{"compound": "PdBi4", "space_group": "P4/nbm", "method": "r²SCAN+rVV10", "absorption of a small sphere in water (400 to 700 nm) [μm²/μm³]": 11, "absorption of a small sphere in water (700 to 1350 nm) [μm²/μm³]": 3.6}
{"compound": "MgTiRuIr", "space_group": "F-43m", "method": "r2SCAN meta-GGA", "absorption of a small sphere in water (400 to 700 nm) [μm²/μm³]": 8.7, "absorption of a small sphere in water (700 to 1350 nm) [μm²/μm³]": 7.0}
{"compound": "Sc4Pd3Pt2", "space_group": "#12", "method": "r2SCAN meta-GGA", "absorption of a small sphere in water (400 to 700 nm) [μm²/μm³]": 20, "absorption of a small sphere in water (700 to 1350 nm) [μm²/μm³]": 6.4}
{"compound": "BaLaMg4Pt2", "space_group": "#38", "method": "r2SCAN meta-GGA", "absorption of a small sphere in water (400 to 700 nm) [μm²/μm³]": 22, "absorption of a small sphere in water (700 to 1350 nm) [μm²/μm³]": 6.5}
{"compound": "CaAuGa4", "space_group": "#63", "method": "r2SCAN meta-GGA", "absorption of a small sphere in water (400 to 700 nm) [μm²/μm³]": 11, "absorption of a small sphere in water (700 to 1350 nm) [μm²/μm³]": 3.1}
{"compound": "Cr2MnSnN", "space_group": "#123", "method": "r2SCAN meta-GGA", "absorption of a small sphere in water (400 to 700 nm) [μm²/μm³]": 17, "absorption of a small sphere in water (700 to 1350 nm) [μm²/μm³]": 5.5}
{"compound": "Sc4Ni2Cu3", "space_group": "#164", "method": "r2SCAN meta-GGA", "absorption of a small sphere in water (400 to 700 nm) [μm²/μm³]": 22, "absorption of a small sphere in water (700 to 1350 nm) [μm²/μm³]": 5.7}
{"compound": "Rh2Pt6Zn", "space_group": "P42/mnm", "method": "r2SCAN meta-GGA", "absorption of a small sphere in water (400 to 700 nm) [μm²/μm³]": 12, "absorption of a small sphere in water (700 to 1350 nm) [μm²/μm³]": 2.5}
{"compound": "V4WCr3", "space_group": "#47", "method": "r2SCAN meta-GGA", "absorption of a small sphere in water (400 to 700 nm) [μm²/μm³]": 8.3, "absorption of a small sphere in water (700 to 1350 nm) [μm²/μm³]": 5.6}
{"compound": "Sr3Ag4In4", "space_group": "#71", "method": "r2SCAN meta-GGA", "absorption of a small sphere in water (400 to 700 nm) [μm²/μm³]": 20, "absorption of a small sphere in water (700 to 1350 nm) [μm²/μm³]": 6.2}
{"compound": "Cu3Au2Zn2", "space_group": "#12", "method": "r2SCAN meta-GGA", "absorption of a small sphere in water (400 to 700 nm) [μm²/μm³]": 27, "absorption of a small sphere in water (700 to 1350 nm) [μm²/μm³]": 1.8}
{"compound": "Pt5Cu2Ga", "space_group": "#55", "method": "r2SCAN meta-GGA", "absorption of a small sphere in water (400 to 700 nm) [μm²/μm³]": 17, "absorption of a small sphere in water (700 to 1350 nm) [μm²/μm³]": 3.2}
{"compound": "TiPd5Au2", "space_group": "#139", "method": "r2SCAN meta-GGA", "absorption of a small sphere in water (400 to 700 nm) [μm²/μm³]": 11, "absorption of a small sphere in water (700 to 1350 nm) [μm²/μm³]": 2.8}
{"compound": "LaYIr2Ge4", "space_group": "#71", "method": "r2SCAN meta-GGA", "absorption of a small sphere in water (400 to 700 nm) [μm²/μm³]": 12, "absorption of a small sphere in water (700 to 1350 nm) [μm²/μm³]": 7.2}
{"compound": "Sn4SbP2", "space_group": "#166", "method": "r²SCAN+rVV10", "absorption of a small sphere in water (400 to 700 nm) [μm²/μm³]": 7.0, "absorption of a small sphere in water (700 to 1350 nm) [μm²/μm³]": 1.7}
{"compound": "NdCdTl", "space_group": "#194", "method": "r2SCAN meta-GGA", "absorption of a small sphere in water (400 to 700 nm) [μm²/μm³]": 14, "absorption of a small sphere in water (700 to 1350 nm) [μm²/μm³]": 5.7}
{"compound": "ordered Zr0.25Ti0.75Sb0.5P0.5", "space_group": "#156", "method": "r2SCAN meta-GGA", "absorption of a small sphere in water (400 to 700 nm) [μm²/μm³]": 12, "absorption of a small sphere in water (700 to 1350 nm) [μm²/μm³]": 5.6}
{"compound": "TaNb2B4", "space_group": "#71", "method": "r2SCAN meta-GGA", "absorption of a small sphere in water (400 to 700 nm) [μm²/μm³]": 14, "absorption of a small sphere in water (700 to 1350 nm) [μm²/μm³]": 5.5}
{"compound": "Sc2MgZr2", "space_group": "#164", "method": "r2SCAN meta-GGA", "absorption of a small sphere in water (400 to 700 nm) [μm²/μm³]": 16, "absorption of a small sphere in water (700 to 1350 nm) [μm²/μm³]": 4.9}
{"compound": "SrLa3Ge8", "space_group": "#115", "method": "r2SCAN meta-GGA", "absorption of a small sphere in water (400 to 700 nm) [μm²/μm³]": 17, "absorption of a small sphere in water (700 to 1350 nm) [μm²/μm³]": 5.0}
{"compound": "YRh2Pt", "space_group": "R-3m", "method": "r2SCAN meta-GGA", "absorption of a small sphere in water (400 to 700 nm) [μm²/μm³]": 13, "absorption of a small sphere in water (700 to 1350 nm) [μm²/μm³]": 3.5}
{"compound": "Ca2Rh2AsP", "space_group": "Pmc21", "method": "r2SCAN meta-GGA", "absorption of a small sphere in water (400 to 700 nm) [μm²/μm³]": 16, "absorption of a small sphere in water (700 to 1350 nm) [μm²/μm³]": 5.2}
{"compound": "SrInSn4", "space_group": "F-43m", "method": "r2SCAN meta-GGA", "absorption of a small sphere in water (400 to 700 nm) [μm²/μm³]": 10, "absorption of a small sphere in water (700 to 1350 nm) [μm²/μm³]": 2.1}
{"compound": "ordered ZrFeRhGa0.5Al0.5", "space_group": "#115", "method": "r2SCAN meta-GGA", "absorption of a small sphere in water (400 to 700 nm) [μm²/μm³]": 10, "absorption of a small sphere in water (700 to 1350 nm) [μm²/μm³]": 5.8}